First-principles data

[r²SCAN on r²SCAN+rVV10 geometries] m-Hf0.5Zr0.5O2 (001) slab in vacuum (P21/c, 6 cation layers), Hf and Zr in alternate planes, 2×1 cell, bare, doped with 2 In for Hf and 1 O vacancy per 53 Å² cell, dopants in the second cation layer at the face with the lower vacuum level before doping (remark: the same calculation in r2SCAN+rVV10 missed its lab check; includes a lasting rearrangement of the host): energy change on moving In from the film's middle to the site, negative if favorable = -0.173 eV per In
[PBEsol on r²SCAN+rVV10 geometries] unsupported 7-cation-layer slab model of the (0001) surface of α-Al2O3 (corundum, R-3c), indexed on a 4.8 × 4.8 × 13.0 Å cell, 2×2 cell, bare, doped with 1 In for Al per 78 Å² cell, dopants in the second cation layer (remark: the same calculation in r2SCAN+rVV10 missed its lab check): energy change on moving In from the film's middle to the site, negative if favorable = -0.126 eV per In